DFT results

Calculations on UCo₃Be₂ (space group P6/mmm) with r2SCAN yield a bulk modulus of 143 GPa.
With r²SCAN+rVV10, we obtain for Cd2In2Te5 (space group P21) a bulk modulus of 29 GPa.
With r2SCAN, we obtain for Nb₄W₂AgBi (space group Cmcm) a bulk modulus of 126 GPa.
With r2SCAN, we obtain for TaNbSi (space group P4/mbm) a bulk modulus of 215 GPa.
With r²SCAN+rVV10, we obtain for BaZn₃O₄ (space group I4̄2m) a bulk modulus of 107 GPa.
With r2SCAN, we obtain for Pt4Ge3 (space group I-43d) a bulk modulus of 92 GPa.
With r²SCAN+U, we obtain for Y₁₁CrW₁₂O₄₈ (space group P2/m) a bulk modulus of 195 GPa.
With r2SCAN, we obtain for full-Heusler Fe₂VGa a bulk modulus of 159 GPa.
Calculations on La₈PtUTa₆O₃₂ (space group P1) with r2SCAN yield a bulk modulus of 135 GPa.
With r2SCAN, we obtain for NbGeSb (space group Pnma) a bulk modulus of 130 GPa.
Calculations on Zr₄SnB₂N₂ (space group P6₃mc) with PBEsol yield a bulk modulus of 197 GPa.
Calculations on SrTeO₃ (space group P2₁/c) with r2SCAN yield a bulk modulus of 48 GPa.
With r²SCAN+rVV10, we obtain for PrScS₃ (space group Pnma) a bulk modulus of 83 GPa.
With r2SCAN, we obtain for Zn₂GaPN₄ (space group Pm) a bulk modulus of 195 GPa.
With r²SCAN+rVV10, we obtain for Cs2Se3S (space group P21/c) a bulk modulus of 13 GPa.
Calculations on KCuZnTiS4 (space group Ama2) with r2SCAN yield a bulk modulus of 23 GPa.
Calculations on Hf4TaGe3 (space group I4/mcm) with PBEsol yield a bulk modulus of 155 GPa.
Calculations on TiSnTe (space group P4/nmm) with r2SCAN yield a bulk modulus of 85 GPa.
Calculations on CeZr₃C₂N₂ (space group P2₁/m) with r2SCAN yield a bulk modulus of 211 GPa.
Calculations on PbCeSi₂O₈ (space group I4̄m2) with r2SCAN yield a bulk modulus of 153 GPa.
With r2SCAN, we obtain for HfZr2Ni2 (space group C2/m) a bulk modulus of 129 GPa.
With r2SCAN, we obtain for GeMo₂O₆ (space group P4₂/mnm) a bulk modulus of 261 GPa.
Calculations on SrPrInS₄ (space group Pnma) with r²SCAN+rVV10 yield a bulk modulus of 65 GPa.
Calculations on Fe₄GeBAs (space group P4/mbm) with r2SCAN yield a bulk modulus of 112 GPa.